Calculated properties

Q: What does LAK + a Boltzmann-Landauer line model give for a polycrystalline fcc Ir interconnect line with 1 nm of nonconducting liner (trench AR 2, 295 K, non-specular walls, grains one line-width long) (remark: not checked against measurements; some of the line model's inputs missed their lab checks; the functionals differ widely on the bulk resistivity)?
A: The interconnect line resistance per unit length, trench width 8 nm is 2360 Ω/μm, the interconnect line resistance per unit length, trench width 10 nm is 1150 Ω/μm, the interconnect line resistance per unit length, trench width 15 nm is 350 Ω/μm, the interconnect line resistance per unit length, trench width 20 nm is 160 Ω/μm, the interconnect line resistance per unit length, trench width 50 nm is 17.1 Ω/μm and the interconnect line resistance per unit length, trench width 12 nm is 664 Ω/μm.

Q: What does r2SCAN+rVV10 give for the band of the antisymmetric Si-O stretch of O bonded to C and Si (mixed with the skeletal bend at Si bonded to C and three O; one mode per cell) at the reacting site after the step O-H* + SiPh(OMe)3 → O-SiPh(OMe)2* + MeOH on a-SiO2 with 4.1 surface OH sites per nm² (1.5 nm² supercell) (remark: one small patch, and a learned potential made the glass; the product may have lower forms)?
A: The mean bond length ⟨r⟩ of the stretching bonds is 1.630 angstrom, the Cartesian harmonic force constant k coupling the two atoms along their bond is 25.5 eV/Å² and the relative contribution of the named vibration to the band is 57 %.

Task: estimate the rev-vdW-DF2 result for CH3O adsorbed on Si-terminated ZrSi2(021) (axes c < a < b).
Answer: net QTAIM charge on the adsorbate -0.81 e, adsorbate-induced work function change, one adsorbate per 0.92 nm² -0.62 eV and highest-frequency harmonic mode of the adsorbate 3033 cm^-1

Q: What does DFT (r2SCAN) give for wurtzite-type AlN with boron substituted on 8.33% of the cation sites (zero stress, one Al44B4N48 special quasirandom structure (SQS)) (remark: the same calculation in r2SCAN+rVV10 missed its lab check)?
A: The ε∞,⊥ is 4.25 and the out-of-plane optical dielectric constant (parallel to c) is 4.44.

Q: What does PBEsol ΔSCF on r2SCAN+rVV10 geometries give for a surface Ru atom (bonded to 6 Al and 4 Ru, and to C and Ga of the adsorbate; 0.2 Å above the adsorbate-free surface's top heavy atom) beside intact adsorbed GaEt3 on clean RuAl(110) (surface concentration Γ = 1.00 nm⁻²) (remark: its lab check passed, but had no case like this; partly dissociated, with a bond stretched by over 18%; its calibration, in a metal, may not carry over; at best metastable, as a reacted form is lower)?
A: The Ru 3d5/2 binding energy (referenced to the Fermi level, calibrated to one measured line) is 278.92 eV.

Q: What does DFT (r2SCAN) give for a substitutional rhodium impurity at the hafnium site in monoclinic hafnium(IV) oxide in P21/c, monoclinic (net magnetization 2 μB (q = +1), 1 μB (q = 0)) (remark: the spin is unsure; the host also self-traps holes; such energies were too low in their lab check)?
A: The vertical photoionisation energy for hole release from charge state +1 is 1.20 eV.

Q: What does DFT (r2SCAN) give for an ordered alloy formed by replacing 1 out of every 16 Si atoms with Se in elemental silicon in Fd-3m, cubic (electrically neutral F-43m cell of Si15Se, tensile test along [111], fully relaxed apart from the imposed strain) (remark: the structure may change to another form before the highest stress)?
A: The volume change at 15% tensile strain is 9.3 %, the volume change at 17.5% tensile strain is 11.4 %, the volume change at 18.8% tensile strain is 12.6 % and the volume change at 20% tensile strain is 13.9 %.

Task: estimate the DFT (r2SCAN) result for an O vacancy holding one H in amorphous In-Ga-Zn oxide (In:Ga:Zn = 1:3:2) (remark: a learned potential made the glass; not checked against measurements).
Answer: σ(ΔE) over sites per H for vacancy filling from H2(g), q_empty = 0, q_filled = +1, EF = E_CBM 0.47 eV and σ(ΔE) over sites per H for vacancy filling from H2(g), q_empty = +2, q_filled = +1, EF = E_CBM 0.58 eV

Task: estimate the HSE06-D3(BJ)//r2SCAN+rVV10 result for the etch reaction 1/2 Ga2O3(s) + 3 HCl(g) + PMe3(g) → GaCl3(PMe3)(g) + 1.5 H2O(g) of bulk solid phase of Ga2O3 in C2/m (remark: only r2SCAN+rVV10 has a lab check's verdict).
Answer: overall reaction energy per removed atom -1.80 eV

Q: What does CCSD(T)//PBE0-D3(BJ) give for the gas-phase reaction PbMe2 → PbMe + Me (remark: spin-orbit coupling is treated only roughly)?
A: The bond dissociation energy at 298 K (as an enthalpy) is 179.1 kJ/mol.

Task: estimate the rev-vdW-DF2 result for surface-bound SiCH3 on silicon-terminated tetragonal WSi2(112).
Answer: net QTAIM charge on the adsorbate 0.17 e, adsorbate-induced work function change, one adsorbate per 1.24 nm² -0.39 eV and highest-frequency harmonic mode of the adsorbate 3033 cm^-1

Task: estimate the rev-vdW-DF2 result for the reaction MoOCl4* + SiCl3* → MoOCl3* + SiCl4* on Si-terminated hexagonal MoSi2(10-11) (remark: this method missed its lab check; further bonds break past the saddle).
Answer: ETS − EIS, with the reactants adsorbed separately as the initial state 0.87 eV